vacant O site near the amorphous Al2O3/monolayer WSe2 interface, 2.1 Å into the amorphous Al2O3 from interface 2, at a site bonded to 3 Al by TASK (remark: one site in one model; one charge is only metastable; not converged with the cell's size; a lower structure may be missing; the same calculation in HSE06 missed its lab check) → ε(+2/0) − E_VBM (monolayer WSe2) -0.07 eV